According to r2SCAN meta-GGA, the Mg–Ti complex (Mg(Si)–Ti(Si)) in 4H-SiC (4H polytype, charge 0, C1 symmetry, atom: the defect's Mg, with 4 C as neighbours) (remark: the ground state's spin is unsure) has a single-atom (Einstein) wavenumber (stiffest axis, with all other atoms held) of 395 cm-1, a single-atom (Einstein) wavenumber (middle axis, with all other atoms held) of 338 cm-1 and a single-atom (Einstein) wavenumber (softest axis, with all other atoms held) of 312 cm-1.

According to r2SCAN meta-GGA, Zr on La's site next to interstitial O in hexagonal La2O3 [P-3m1] (charge +2, at a 6-fold site of O, C1 symmetry, atom: the defect's O, with 1 O, 1 Zr and 3 La as neighbours) has a single-atom (Einstein) wavenumber (stiffest axis, with all other atoms held) of 715 cm-1, a single-atom (Einstein) wavenumber (middle axis, with all other atoms held) of 409 cm-1 and a single-atom (Einstein) wavenumber (softest axis, with all other atoms held) of 161 cm-1.

According to PBEsol at r²SCAN's lattice, a F substitutional (F(C)) in cubic diamond (C) (charge -2, C1 symmetry, atom: the defect's F, with 1 C as neighbours) has a single-atom (Einstein) wavenumber (stiffest axis, with all other atoms held) of 843 cm-1.

At the r2SCAN meta-GGA level, the Si–Y complex (Si(Al)–Y(Al)) in 2H-AlN (charge -1, C1 symmetry, atom: the defect's Si, with 4 N and 1 Al as neighbours) shows a single-atom (Einstein) wavenumber (stiffest axis, with all other atoms held) of 525 cm-1, a single-atom (Einstein) wavenumber (middle axis, with all other atoms held) of 471 cm-1 and a single-atom (Einstein) wavenumber (softest axis, with all other atoms held) of 345 cm-1.

At the r2SCAN meta-GGA level, the B–F complex (B(Ga)–F(i)) in alpha-GaN (charge 0, C1 but nearly Cs symmetry, atom: the defect's F, with 1 B and 4 N as neighbours) shows a single-atom (Einstein) wavenumber (stiffest axis, with all other atoms held) of 771 cm-1, a single-atom (Einstein) wavenumber (middle axis, with all other atoms held) of 246 cm-1 and a single-atom (Einstein) wavenumber (softest axis, with all other atoms held) of 217 cm-1.

At the HSE06 at r²SCAN's lattice level, the Si–vacancy complex (Si(Al)–V(O)) in θ-Al2O3 [C2/m] (charge -1, at a 3-fold site of O, C1 symmetry, atom: the defect's Si, with 3 O and 1 Al as neighbours) shows a single-atom (Einstein) wavenumber (stiffest axis, with all other atoms held) of 517 cm-1.